Q: What does PET-OMat-S (machine-learned potential) give for orthorhombic TaVSi₄ (space group C222, orthorhombic) (remark: without LO-TO splitting)?
A: The highest phonon wavenumber at q = 0 (without LO–TO splitting) is 435 cm-1.